Within DFT-r2SCAN, C replacing Si at the NiSi2(111)/α-quartz SiO2(0001) coincidence interface (Si-terminated NiSi2, O-terminated SiO2) (substituting for Si 0.7 Å from the interface plane, one solute atom per 0.88 nm², matched at 7:4 surface cells, rotated by 19.1°, SiO2 strained by 2.4% and 2.4%) (remark: not checked against measurements; an idealized interface, with no sites tried inside the SiO2; the partner has distorted) is found to have a segregation energy from its most stable form, off the lattice sites beside an empty Si site, in bulk NiSi2 (negative if bound) of -2.24 eV.